First-principles data

- a-Al2O3 (7.2 OH/nm²), reaction O-H* + MoO2Cl2 → O-MoO2Cl* + HCl at a full inhibitor layer of acetic acid (bound by AcOH + OH* → C2H3O2* + H2O; 5.4 per nm²), less one molecule per cell,, 1.11 nm² surface unit cell: HSE06-D3(BJ)//r2SCAN+rVV10 (remark: not checked against measurements; one patch of a glass that a learned potential made; the reference layer relaxed to a lower form; the slab has a lower form) transition-state energy referenced to the reactants at infinite separation 0.12 eV, barrier height measured from the adsorbed state 1.35 eV, reaction energy with the products still adsorbed, referenced to the separated reactants -0.42 eV, overall energy change of reaction from isolated reactants to isolated products -0.03 eV
- O vacancy near the o-Hf0.5Zr0.5O2(100)/a-SiO2 interface, 1.9 Å into the amorphous SiO2 from interface 1, at a site bonded to 2 Si, Fermi level at the VBM of orthorhombic Hf0.5Zr0.5O2, against O2 molecules: HISS (remark: one site in one model; not checked against measurements) E_form(q = +1) 3.48 eV, E_form(q = 0) 5.32 eV
- gaseous SbMe2(iPr), name: isopropyldimethylantimony: r2SCAN-D4//ωB97X-D3(BJ) (remark: not checked against measurements) ionization energy without geometry relaxation 8.00 eV, AIE 7.56 eV
- S substituting for Co at the Σ5 (310)[001] symmetric tilt grain boundary in fluorite CoSi2, one impurity atom per 0.89 nm²: GGA-PBEsol (remark: not checked against measurements; a lower, rearranged form isn't counted; the fracture surfaces are metastable) effect of solute on work of separation, per solute atom, Rice-Wang (positive = cohesion-enhancing, negative = embrittling), without solute rearrangement to other surface sites -3.01 eV
- 2H-moly disulfide (P6_3/mmc), hydrogen at an interstitial site, 2H polytype, at the measured lattice, charge -1, atom: S with 1 H at 1.44 Å and 3 Mo at 2.43 to 2.74 Å, 1.4 Å from the defect: r²SCAN ground-state partial charge on sulfur from Bader analysis -0.43 e, shift in the QTAIM atomic charge of S from its value in the defect-free crystal 0.19 e
- glassy InGaZnO4, O atom (neighbours Ga at 1.89 Å (which has 4 O), In at 2.12 Å (6 O), Zn at 2.17 Å (4 O), In at 2.19 Å (5 O); 2.78 Å from the defect) at an O vacancy (charge 0; the missing O was bonded to 1 In, 1 Ga and 2 Zn; nearest metals In at 1.7 Å, Zn at 1.9 Å, Zn at 2.1 Å, Ga at 2.6 Å and In at 3.3 Å), broadening = 1 eV, energy calibrated to expt. ZnO peak: r2SCAN with a full core hole (remark: such values missed their lab check; a learned potential made the glass) rising-edge energy at 0.25 Mb in the O K-edge absorption spectrum 532.13 eV, center of gravity of the O K-edge absorption from 528 to 548 eV 538.51 eV, O K-edge XANES peak energy (peak 1 of 2) 533.8 eV, absorption peak position E_peak at the O K edge (peak 2 of 2) 538.9 eV
- amorphous mixed oxide of indium, gallium and zinc in the atomic proportions 1:2:1, O atom (bonded to 2 In and 2 Ga; 3.45 Å from the defect) at an O vacancy holding one H (charge -1; as H on metal; the missing O was bonded to 1 In, 2 Ga and 1 Zn; nearest metals Ga at 1.8 Å, In at 2.0 Å, In at 2.2 Å, Zn at 2.5 Å and In at 3.2 Å): HSE06 on r2SCAN geometries (remark: such values missed their lab check; a learned potential made the glass; the structure isn't a minimum in HSE06; metals trap two of the electrons, and in HSE06 such forms are almost never as stable as charge +1) ¹⁷O quadrupolar coupling constant C_Q 3.72 MHz
- reaction cyclo[CCHCHCHCH]* → cyclo[CCCHCHCH]* + H* on Al-terminated γ-TiAl(110): harmonic transition-state theory on RPBE//rev-vdW-DF2 lg(k_fwd/s⁻¹) at 200 °C 12.8, lg(k_fwd/s⁻¹) at 300 °C 12.9, lg(k_fwd/s⁻¹) at 400 °C 13.0, log10 of the backward rate constant in site⁻¹ s⁻¹ at 300 °C and unit coverages 3.1
- N at the coincidence interface of Rh(111) with N-terminated WC-type TaN(0001), one solute atom per 1.00 nm², matched at 16:13 surface cells, rotated by 13.9°, TaN strained by 1.5% and 1.5%: RPBE (remark: the same calculation in r2SCAN missed its lab check; an idealized interface, with no sites tried inside the TaN; the fracture surfaces are metastable) change in ideal work of separation per segregant atom, Rice-Wang thermodynamic model, segregant on the TaN fracture surface (negative if embrittling) -0.50 eV
- antiferrodistortive strontium titanium trioxide, aluminum replacing titanium, charge +1, spin 1, about C1 symmetry, nucleus: Al with 6 O at 1.87 to 1.94 Å, part of the defect, 1.94 Å from the atom with the most spin: DD-PBE0 on HSE06 geometries (remark: some of the distortion may be the host's own; the isotropic part lacks core polarization) isotropic hyperfine parameter a for ²⁷Al -17.0 MHz, axial part b of the aluminum-27 hyperfine interaction (A∥ = A_iso + 2b) -0.21 MHz
- cubic yttrium sesquioxide (Ia-3), oxygen vacancy, charge 0, atom: Y with 5 O at 2.22 to 2.35 Å, 2.3 Å from the defect: r²SCAN (remark: leaves out electrons in basins with no nucleus) ground-state partial charge on yttrium from Bader analysis 1.93 e, shift in the QTAIM atomic charge of Y from its value in the defect-free crystal -0.27 e
- SiHMe3 adsorbed on β-Si3N4(0001) with 6.0 F and 6.0 NH per nm², molecular adsorption, coverage 0.67 nm⁻²: ωB97M-V//r2SCAN+rVV10 (remark: not checked against measurements) Ead (negative values indicate attraction to the surface) -0.61 eV
- 4H-carborundum, gallium replacing silicon, 4H polytype, charge 0, spin 1/2, on the hexagonal site of Si, about C1 symmetry, nucleus: C with 4 Si at 1.89 to 1.91 Å, 2.98 Å from the atom with the most spin: r2SCAN on HSE06 geometries spin density integrated over the atom's Voronoi cell 0.065 electrons
- interstitial F atom beneath the θ-CuAl2(001) surface with Al termination, F adlayer at 9.6 at./nm² (7 at./cell), most weakly held atom buried at its energetically preferred site no more than 2.15 Å down, rest of the layer still on the surface: r2SCAN+rVV10 on rescaled rev-vdW-DF2 geometries (remark: the same calculation in rev-vdW-DF2 missed its lab check on pure metals; the layer reconstructs the surface, and other reconstructions may be lower; a whole plane shifted sideways, so it may depend on the slab's size; metastable, as a structure with a displaced host atom lies lower) energy referenced to fluorine adsorbed on the surface 1.20 eV
- CF3C(O)2CHC(O)O(ads) → CF3C(O)2CHCO(ads) + O(ads) on the Cu(111) surface: RPBE//rev-vdW-DF2 intrinsic activation energy of the surface step, from the adsorbed reactant 0.66 eV
- an isolated pair of neutral C and Br atoms, lowest electronic state found: scalar-relativistic r2SCAN HOMO energy at 0.9 Å -3.19 eV, HOMO energy at 1 Å -3.21 eV, HOMO energy at 1.1 Å -3.34 eV, HOMO energy at 1.2 Å -3.54 eV, HOMO energy at 1.3 Å -3.78 eV, HOMO energy at 1.4 Å -4.06 eV